{"compound": "rhombohedral SnSe", "space_group": "R3m", "system": "Sn-119 Mossbauer data", "method": "r²SCAN+rVV10", "tin isomer shift referenced to SnO2 or CaSnO3 [mm/s]": 3.65, "quadrupolar splitting for Sn [mm/s]": 0.06, "electric field gradient (EFG) Vzz at tin nuclei [×10²¹ V/m²]": -0.72, "asymmetry parameter of the electric field gradient at Sn": 0.00}
{"compound": "triclinic Sr4SnN4", "space_group": "P-1", "system": "Sn-119 Mossbauer data", "method": "DFT (r2SCAN)", "tin isomer shift referenced to SnO2 or CaSnO3 [mm/s]": 1.00, "quadrupolar splitting for Sn [mm/s]": 0.39, "electric field gradient (EFG) Vzz at tin nuclei [×10²¹ V/m²]": -4.57, "asymmetry parameter of the electric field gradient at Sn": 0.46}
{"compound": "monoclinic Na2USn2S6", "space_group": "C2/m", "system": "Sn-119 Mossbauer data", "method": "r²SCAN+rVV10", "tin isomer shift referenced to SnO2 or CaSnO3 [mm/s]": 3.66, "quadrupolar splitting for Sn [mm/s]": -0.33, "electric field gradient (EFG) Vzz at tin nuclei [×10²¹ V/m²]": 4.00, "asymmetry parameter of the electric field gradient at Sn": 0.03}
{"compound": "cubic SrCaInSn", "space_group": "F-43m", "system": "Sn-119 Mossbauer data", "method": "DFT (r2SCAN)", "tin isomer shift referenced to SnO2 or CaSnO3 [mm/s]": 2.19, "quadrupolar splitting for Sn [mm/s]": 0.00}
{"compound": "rhombohedral Tl3In3SnBr8", "space_group": "R-3m", "system": "Sn-119 Mossbauer data", "method": "r²SCAN+rVV10", "tin isomer shift referenced to SnO2 or CaSnO3 [mm/s]": 4.27, "quadrupolar splitting for Sn [mm/s]": 0.00, "electric field gradient (EFG) Vzz at tin nuclei [×10²¹ V/m²]": 0.038, "asymmetry parameter of the electric field gradient at Sn": 0.00}
{"compound": "orthorhombic RhIn2Sn", "space_group": "Cmcm", "system": "Sn-119 Mossbauer data", "method": "DFT (r2SCAN)", "tin isomer shift referenced to SnO2 or CaSnO3 [mm/s]": 2.38, "quadrupolar splitting for Sn [mm/s]": -2.08, "electric field gradient (EFG) Vzz at tin nuclei [×10²¹ V/m²]": 23.6, "asymmetry parameter of the electric field gradient at Sn": 0.62}
{"compound": "tetragonal Ag4SnF10", "space_group": "I4/m", "system": "Sn-119 Mossbauer data", "method": "DFT (r2SCAN)", "tin isomer shift referenced to SnO2 or CaSnO3 [mm/s]": -0.31, "quadrupolar splitting for Sn [mm/s]": 0.01, "electric field gradient (EFG) Vzz at tin nuclei [×10²¹ V/m²]": -0.148, "asymmetry parameter of the electric field gradient at Sn": 0.00}
{"compound": "orthorhombic Nb4Sn2C", "space_group": "Pbam", "system": "Sn-119 Mossbauer data", "method": "DFT (r2SCAN)", "tin isomer shift referenced to SnO2 or CaSnO3 [mm/s]": 1.70, "quadrupolar splitting for Sn [mm/s]": 1.30, "electric field gradient (EFG) Vzz at tin nuclei [×10²¹ V/m²]": -15.4, "asymmetry parameter of the electric field gradient at Sn": 0.27}
{"compound": "rhombohedral Ag4Sn2Te5", "space_group": "R-3m", "system": "Sn-119 Mossbauer data", "method": "r²SCAN+rVV10", "tin isomer shift referenced to SnO2 or CaSnO3 [mm/s]": 3.33, "quadrupolar splitting for Sn [mm/s]": -0.08, "electric field gradient (EFG) Vzz at tin nuclei [×10²¹ V/m²]": 0.99, "asymmetry parameter of the electric field gradient at Sn": 0.00}
{"compound": "Mn2Fe3Sn(PO4)6", "space_group": "P1", "system": "119Sn Mössbauer spectrum", "method": "DFT (r2SCAN)", "tin isomer shift referenced to SnO2 or CaSnO3 [mm/s]": -0.25, "quadrupolar splitting for Sn [mm/s]": -0.30, "electric field gradient (EFG) Vzz at tin nuclei [×10²¹ V/m²]": 3.26, "asymmetry parameter of the electric field gradient at Sn": 0.80}
{"compound": "orthorhombic K2SnTe3", "space_group": "Cmce", "system": "Sn-119 Mossbauer data", "method": "r²SCAN+rVV10", "tin isomer shift referenced to SnO2 or CaSnO3 [mm/s]": 1.89, "quadrupolar splitting for Sn [mm/s]": -0.68, "electric field gradient (EFG) Vzz at tin nuclei [×10²¹ V/m²]": 8.00, "asymmetry parameter of the electric field gradient at Sn": 0.37}
{"compound": "monoclinic MnPd4Sn", "space_group": "C2/m", "system": "Sn-119 Mossbauer data", "method": "DFT (r2SCAN)", "tin isomer shift referenced to SnO2 or CaSnO3 [mm/s]": 1.42, "quadrupolar splitting for Sn [mm/s]": 0.32, "electric field gradient (EFG) Vzz at tin nuclei [×10²¹ V/m²]": -3.48, "asymmetry parameter of the electric field gradient at Sn": 0.78}